Formula, Case, Functional, Remark, Result
potassium(110) [Im-3m] grown on Ba3SnO(110) [Pm-3m], -, r2SCAN+rVV10, -, work of separation 0.34 J/m²; minimum interfacial distance 2.76 Å; V_CPD 0.64 eV
Ta2Te3(20-1) [C2/m] on a lanthanum disilicate (001) [P2_1/c] substrate, -, r2SCAN+rVV10 with HSE06 band edges, this method failed a lab check: a barrier's change between two metals on one substrate, n-type barrier height 4.66 eV; p-type barrier height 2.29 eV
R-3m RbDyO2(0001) on I4/mcm SrS2(112), -, r2SCAN+rVV10, -, work of separation 0.27 J/m²; minimum interfacial distance 3.32 Å; dipole-induced potential shift at the interface -0.96 eV
SmRh(100) [Pm-3m] grown on hafnium oxide (10-1) [P2_1/c], -, r2SCAN+rVV10, this method failed a lab check: work of separation, work of separation 1.79 J/m²
1L-PtTe2 on a titanium(10-11) electrode, -, r2SCAN+rVV10, the sheet didn't stay whole, unrelaxed interfacial cleavage energy 2.723 J/m²; interface distance d 2.028 Å; WF of the contact 4.080 eV; vacuum-level shift ΔE_vac upon sheet adsorption 0.565 eV
Ba3Rh on amorphous alumina, -, DFT (r2SCAN), a learned potential made the glass, Φm of the separated electrode 2.284 eV
cobalt monosilicide (110) [P2_13] on a lithium tantalate (11-20) [R3c] substrate, -, r2SCAN+rVV10 with HSE06 band edges, this method failed a lab check: a barrier's change between two metals on one substrate, n-type barrier height 0.84 eV; p-type barrier height 4.41 eV
Ge/Si(110) heterojunction with H incorporated interstitially at the interface, 1.59×10¹⁴ per cm², DFT (r2SCAN), -, ΔE_seg (bulk Si → interface) 0.05 eV; ΔE_seg (bulk Ge → interface) -0.03 eV; partition energy ΔE_part (in Ge relative to in Si) 0.08 eV
Co3Ti on amorphous HfO2, -, r2SCAN with HSE06 band edges, a learned potential made the glass; doubtful, p-type barrier height 3.796 eV
antimony trisulfide (100) [Pnma] on silicon nitride (10-10) [P31c], -, r2SCAN+rVV10 with HSE06 band edges, -, VBO (Sb2S3 − Si3N4) 0.34 eV; CBO (Sb2S3 − Si3N4) -4.02 eV
lead(111) on top of niobium monoboride (010), -, r2SCAN+rVV10, -, work of separation 2.68 J/m²; adhesion work (no more than twice the surface energy of the metal) 0.93 J/m²; Young's contact angle 0 deg; interface spacing 2.19 Å
CuTa on amorphous hafnium oxide, -, r2SCAN with HSE06 band edges, a learned potential made the glass; doubtful, p-type barrier height 3.947 eV